Calculated properties

According to DFT-PBEsol, a neutral Bi-on-Sc antisite in Sc2IrBiO8 [Cmmm] (24-atom cell) (remark: not the ground state) has a density of states within about 0.4 eV of the Fermi level of 0.287 states/eV per atom, a spin polarisation near the Fermi level of -10.24 %, a net spin moment of the cell of 0.374 μB and a largest spin moment on one atom of 0.621 μB.
According to DFT-r2SCAN, Ti at the Mo position in Ta4Mo2RuCo [R-3m] (1 in 8) has a density of states within about 0.4 eV of the Fermi level of 0.463 states/eV per atom, a spin polarisation near the Fermi level of 11.73 %, a net spin moment of the cell of 7.063 μB and a largest spin moment on one atom of 1.586 μB.
At the DFT-PBEsol level, RbEuS2 [R-3m] shows a density of states within about 0.4 eV of the Fermi level of 1.301 states/eV per atom, a spin polarisation near the Fermi level of 97.97 % and a largest spin moment on one atom of 6.209 μB.
According to DFT-r2SCAN, Au substituting for Cu in Ir4Cu3O12 [Im-3] (1 in 6) has a density of states within about 0.4 eV of the Fermi level of 0.690 states/eV per atom.
According to DFT-PBEsol, a neutral Cu-on-Ir antisite in NbIrCu4 [F-43m] (24-atom cell) has a density of states within about 0.4 eV of the Fermi level of 0.443 states/eV per atom.
According to HISS, MgYZn4 [P6/mmm] has a density of states within about 0.4 eV of the Fermi level of 0.391 states/eV per atom.
According to r2SCAN+SOC, Zr5RuSb3 [P63/mcm] has a density of states within about 0.4 eV of the Fermi level of 0.735 states/eV per atom.
At the r2SCAN+rVV10 level, MoNiSi [Pnma] shows a density of states within about 0.4 eV of the Fermi level of 0.668 states/eV per atom.
According to optB88-vdW, SnW3Se8 [P-3m1] has a density of states within about 0.4 eV of the Fermi level of 0.559 states/eV per atom.
According to DFT-r2SCAN, the neutral Zr vacancy (site 1 of 3) in Zr6NbC7 [R-3m] (42-atom cell) (remark: doubtful: the cell's symmetry or starting geometry may have kept it from a lower structure) has a density of states within about 0.4 eV of the Fermi level of 0.270 states/eV per atom.
At the optPBE-vdW level, Ag3GaTe4 [I-42m] shows a density of states within about 0.4 eV of the Fermi level of 0.588 states/eV per atom.
According to DFT-r2SCAN, LaRhGa [P4/nmm] has a density of states within about 0.4 eV of the Fermi level of 0.677 states/eV per atom.
At the DFT-PBEsol level, Co11Pd3 [P3m1] shows a density of states within about 0.4 eV of the Fermi level of 0.942 states/eV per atom, a spin polarisation near the Fermi level of -54.79 % and a largest spin moment on one atom of 1.783 μB.
According to rVV10, Ag substituting for Sn in Pb5SnS5Te [P3m1] (1 in 4) has a density of states within about 0.4 eV of the Fermi level of 0.181 states/eV per atom.
According to TPSS, substitutional In in aluminium [I4/mmm] (1 in 36) has a density of states within about 0.4 eV of the Fermi level of 0.379 states/eV per atom.
At the mBEEF level, a neutral Pt antisite on the In site in Pt6AuIn [P4/mmm] (32-atom cell) shows a density of states within about 0.4 eV of the Fermi level of 0.915 states/eV per atom.
At the DFT-r2SCAN level, Sc3Ru2Ni [P4/mmm] shows a density of states within about 0.4 eV of the Fermi level of 0.504 states/eV per atom, a shear modulus (Hill average) of 63.49 GPa, a Young's modulus (Hill average) of 165.1 GPa, an elastic constant C11 of 259.6 GPa, an elastic constant C12 of 79.09 GPa and an elastic constant C13 of 78.75 GPa.
At the SOGGA level, Mn4AlZn3 [I4/mmm] shows a density of states within about 0.4 eV of the Fermi level of 0.711 states/eV per atom, a spin polarisation near the Fermi level of -44.59 % and a largest spin moment on one atom of 2.897 μB.
At the DFT-HSE06 level, ZrRuAl [P31m] shows a density of states within about 0.4 eV of the Fermi level of 0.556 states/eV per atom.
At the rev-vdW-DF2 level, ScHfGa6 [P4/mmm] shows a density of states within about 0.4 eV of the Fermi level of 0.324 states/eV per atom.
According to rev-vdW-DF2, a neutral H interstitial in VW2B2 [P4/mbm] (30-atom cell) has a density of states within about 0.4 eV of the Fermi level of 0.454 states/eV per atom.
At the optB88-vdW level, a neutral Pt-on-Ge antisite (8-fold site) in Pt6Ge3Si [C2/m] (30-atom cell) shows a density of states within about 0.4 eV of the Fermi level of 0.350 states/eV per atom.
According to DFT-HSE06, Ca substituting for Ba in Ba2IrO4 [I4/mmm] (1 in 10) (remark: doubtful: the run may have ended in a false, metastable or unconverged electronic or spin state) has a density of states within about 0.4 eV of the Fermi level of 0.294 states/eV per atom.
According to r2SCAN+D3(BJ)-ATM, the neutral Cd vacancy (site 1 of 2) in Cd4SnS5 [I4/mmm] (50-atom cell) has a density of states within about 0.4 eV of the Fermi level of 0.103 states/eV per atom.